DFT results

Crystal & Symmetry & Case & Theory & Remark & Result \\
\hline
HfZrTiN3 & P3m1 & +1.6% uniaxial strain along [11-20] & PBEsol & - & mean transverse strain -0.415 % \\
WReSnSe$_6$ & Cm & -1% (001) biaxial strain & LDA & - & density of states within about 0.2 eV of the Fermi level 0.341 states/eV per atom \\
Zr$_3$TiO$_8$ & P4/mmm & - & PBE & - & theoretical band gap 1.46 eV \\
GeSiO4 & Pmn21 & - & LDA & - & theoretical smallest direct gap 2.761 eV \\
CoPd$_3$SiGe$_3$ & Pm & - & MACE-MPA-0 (machine-learned potential) & - & lowest optical phonon at the zone centre (negative if imaginary) 82.59 cm⁻¹ \\
KLaRu$_2$O$_6$ & P4/mmm & applied [110]–[001] shear of +1.2% & AM05 & doubtful & magnetic moment 0.00 μB per atom \\
BaHgO2 & R-3m & +1.6% uniaxial strain along [1-100] & PBE & - & energy relative to the unstrained cell 0.719 meV/atom; uniaxial stress, positive in tension 0.672 GPa \\
HfNbTi$_2$Si$_4$ & Pmmm & under an applied pressure of 2.5 GPa & PBEsol & - & theoretical band gap 0.00 eV \\
ScNi$_5$ & P6/mmm & +2.4% (10$\bar{1}$0) biaxial strain & SevenNet-0 (machine-learned potential) & - & energy relative to the unstrained cell 12.69 meV/atom; mean in-plane stress, positive in tension 6.449 GPa \\
AgCuAl$_2$ & P$\bar{6}$m2 & under biaxial strain of +3% in the (10$\bar{1}$0) plane, other dimensions fixed & SevenNet-0 (machine-learned potential) & - & energy relative to the unstrained cell 18.32 meV/atom; mean in-plane stress, positive in tension 5.768 GPa \\
Ni$_3$Al$_4$ & C2/m & under uniaxial strain of -0.5% in the [010] direction & MEAM (force field) & doubtful: it relaxed to a cell whose proportions differ from the given one's by over 8% & energy relative to the unstrained cell 0.130 meV/atom; uniaxial stress, positive in tension -0.587 GPa \\
Zn$_2$STe & P3m1 & - & PBE & - & theoretical smallest direct gap 0.182 eV \\